Computed values

compound & space group & method & shear modulus [GPa] & Young's modulus [GPa] \\
\hline
Mg$_{2}$Ir$_{5}$AlB$_{2}$ (magnesium iridium aluminum boride) & P4/mbm & r2SCAN & 125 & 318 \\
Y$_{4}$HfN$_{4}$ (yttrium hafnium nitride) & R$\bar{3}$m & r2SCAN & 68 & 176 \\
Ca3GaAs3 & Pnma & r2SCAN+rVV10 & 34 & 84 \\
Sc6Ru7Al16 & Fm-3m & r2SCAN+rVV10 & 78 & 197 \\
Y$_{8}$MnSc$_{23}$O$_{48}$ (yttrium manganese scandium oxide) & P1 & r2SCAN & 78 & 202 \\
La$_{2}$NiSb$_{2}$ (lanthanum nickel antimonide) & P6$_{3}$/mmc & PBEsol & 33 & 87 \\
MgHf$_{5}$N$_{6}$ (magnesium hafnium nitride) & C2/m & r2SCAN & 180 & 440 \\
Sc$_{2}$CuGe (scandium copper germanide) & P2$_{1}$/m & r2SCAN & 54 & 136 \\
InGeSe & R$\bar{3}$m & r2SCAN+rVV10 & 20 & 51 \\
FeAu & P4/mmm & r2SCAN & 50 & 135 \\
Y$_{2}$Zr$_{3}$Ge$_{4}$ (yttrium zirconium germanide) & Pnma & r2SCAN+rVV10 & 66 & 165 \\
Sr$_{3}$FeN$_{3}$ (strontium iron nitride) & P6$_{3}$/m & r2SCAN & 36 & 91 \\
Ba$_{3}$SnN (barium tin nitride) & P6$_{3}$/mmc & r2SCAN & 6 & 17 \\
Ta-Tc compound Ta$_{4}$Tc & R$\bar{3}$m & r2SCAN & 68 & 186 \\
Cs$_{2}$Pd$_{3}$Se$_{4}$ (cesium palladium selenide) & Fmmm & r2SCAN+rVV10 & 11 & 29 \\
Sc$_{3}$TaN$_{4}$ (scandium tantalum nitride) & Cmmm & r2SCAN+rVV10 & 191 & 457 \\
Cs2WSe4 & Pnma & r2SCAN+rVV10 & 9 & 22 \\
Sr3Sc2O6 & R-3c & r2SCAN+rVV10 & 66 & 166 \\
FeSi15(CN2)8N16 & P1 & r2SCAN & 32 & 85 \\
CdAsS3 & C2/m & r2SCAN+rVV10 & 17 & 42 \\
B2 RuGa & Pm-3m & r2SCAN & 102 & 265 \\
Cu$_{2}$MgSnSe$_{4}$ (copper magnesium tin selenide) & I$\bar{4}$2m & r2SCAN+rVV10 & 22 & 58 \\
NaRh$_{2}$Sb (sodium rhodium antimonide) & Fm$\bar{3}$m & r2SCAN+rVV10 & 48 & 130 \\
ScCo2Ga3 & Cmcm & r2SCAN & 54 & 139 \\